Simulation summary

compound	symmetry	case	theory	density of electronic states g(E) within roughly 0.4 eV on either side of the Fermi level [states/eV per atom]
Ti5PdSb2	#15	point defect Hf(Ti) (6-fold site), on 1 of 20 sublattice sites	PBEsol	1.195